Calculated properties

Compound & Theory & Remark & Result \\
\hline
cubic KF(100) deposited on cubic K$_{3}$OI(100), coincidence cell 2 & r²SCAN+rVV10 & - & interfacial work of separation 0.285 J/m²; d$_{min}$ (film–substrate) 2.70 angstrom; interface dipole Δ -0.269 eV \\
F-43m AlAs(110) on F-43m GaP(110) & r²SCAN+rVV10 & - & interfacial work of separation 2.06 J/m²; d$_{min}$ (film–substrate) 2.36 angstrom; interface dipole Δ -0.155 eV \\
hexagonal Pm(0001) deposited on rhombohedral MgAl$_{2}$Se$_{4}$(0001) & r²SCAN+rVV10 & this method failed a lab check: work of separation & interfacial work of separation 1.18 J/m² \\
hexagonal BeO(11$\bar{2}$0) deposited on rhombohedral RbNdSe$_{2}$(10$\bar{1}$4) & r²SCAN+rVV10 & - & interfacial work of separation 0.415 J/m²; d$_{min}$ (film–substrate) 2.49 angstrom; interface dipole Δ 0.473 eV \\
hexagonal LiNbO$_{2}$(0001) deposited on monoclinic ZrS$_{3}$(001) & r²SCAN+rVV10 & - & interfacial work of separation 0.815 J/m²; d$_{min}$ (film–substrate) 2.45 angstrom; interface dipole Δ -3.25 eV \\
tetragonal SnO(001) deposited on rhombohedral KPrO$_{2}$(10$\bar{1}$4) & r²SCAN+rVV10 & - & interfacial work of separation 0.323 J/m²; d$_{min}$ (film–substrate) 3.62 angstrom; interface dipole Δ 0.249 eV \\
cubic Nb$_{3}$Te(110) deposited on monoclinic Ta$_{2}$O$_{5}$(100) & r²SCAN+rVV10 & this method failed a lab check: work of separation & interfacial work of separation 2.60 J/m² \\
monoclinic Ga$_{2}$O$_{3}$(100) deposited on cubic ZnSe(110) & r²SCAN+rVV10 & - & interfacial work of separation 0.291 J/m²; d$_{min}$ (film–substrate) 2.25 angstrom; interface dipole Δ -0.00750 eV \\
cubic Mo(100) deposited on orthorhombic Ba$_{2}$PdF$_{6}$(100) & r²SCAN+rVV10 & this method failed a lab check: work of separation & interfacial work of separation 1.28 J/m² \\
hexagonal Ti(0001) deposited on rhombohedral Cs$_{2}$O(0001), coincidence cell 2 & r²SCAN+rVV10 & this method failed a lab check: work of separation & interfacial work of separation 0.468 J/m² \\
orthorhombic BaSiO$_{3}$(001) deposited on trigonal PbSb$_{2}$O$_{6}$(11$\bar{2}$0) & r²SCAN+rVV10 & - & interfacial work of separation 1.16 J/m²; d$_{min}$ (film–substrate) 2.09 angstrom; interface dipole Δ -2.60 eV \\
tetragonal CuInS$_{2}$(101) deposited on hexagonal InGaO$_{3}$(11$\bar{2}$0) & r²SCAN+rVV10 & - & interfacial work of separation 0.982 J/m²; d$_{min}$ (film–substrate) 2.00 angstrom; interface dipole Δ 1.10 eV \\